Computed values

crystal  space group  case  functional  remark  result
rhombohedral BaTiO3  -  interstitial Ru  r2SCAN with HSE06 band edges  a lower state may be missing; less sure for a partly filled d or f shell; a charge may not be stable; the host's gap is unsure  (2+/3+) CTL above the VBM 2.19 eV; (2+/3+) CTL below the CBM 1.77 eV; (+/2+) CTL above the VBM 2.21 eV; (+/2+) CTL below the CBM 1.75 eV
tetragonal GeO2  -  substitutional Ir on the Ge site  DD-RSH-CAM  spin-orbit coupling matters here, and is left out; less sure for a partly filled d or f shell; the host's gap may be too wide  (0/+) CTL above the VBM 2.13 eV; (0/+) CTL below the CBM 3.06 eV; (-/0) CTL above the VBM 3.56 eV; (-/0) CTL below the CBM 1.63 eV
rutile SnO2  P42/mnm  Co on Sn's site, net spin 2 μB at charge +1 and 1 μB at charge 0  DFT-HSE06  the spin is unsure  (0/+) CTL above the VBM 0.14 eV; (0/+) CTL below the CBM 2.72 eV
ZrSiO4  I4_1/amd, no. 141  substitutional Ge on the Zr site  DD-RSH-CAM  -  (2-/0) CTL above the VBM 4.75 eV; (2-/0) CTL below the CBM 3.25 eV
wurtzite GaN  P6_3mc, no. 186  substitutional Be on the Ga site complexed with substitutional Cd on the Ga site, ground-state structure at each charge state q  DD-r2SCAN  the pair may not be bound; not checked against measurements  (2-/-) CTL above the VBM 1.51 eV; rate of change with pressure of E_T − E_V for the (-1/-2) level 4 meV/GPa; shift per unit pressure of the (-1/-2) trap depth measured from the conduction band edge, E_C − E_T 34 meV/GPa
theta-Al2O3  -  missing Al atom, 4-coordinate Al site, mean Al–O bond length 1.77 Å, spin-only moments 1 μB (charge -2) and 0 μB (charge -3)  DFT-HSE06  an unsure charge correction  (3-/2-) CTL above the VBM 2.41 eV; (3-/2-) CTL below the CBM 4.17 eV
3C-SiC  F-43m  vacancy of C, net spin 0 μB at charge +2 and 1 μB at charge +1  DFT-HSE06  -  (+/2+) CTL above the VBM 1.76 eV; (+/2+) CTL below the CBM 0.47 eV
ordered Hf0.5Zr0.5O2  Pc, no. 7  substitutional C on the O site complexed with substitutional La on the Hf site, chemically ordered alloy, most stable configuration at every charge state  DD-r2SCAN  the pair may not be bound; its two charges lie on unlike sites or axes; not checked against measurements  (3-/-) CTL above the VBM 4.15 eV; rate of change with pressure of E_T − E_V for the (-1/-3) level 25 meV/GPa; shift per unit pressure of the (-1/-3) trap depth measured from the conduction band edge, E_C − E_T -11 meV/GPa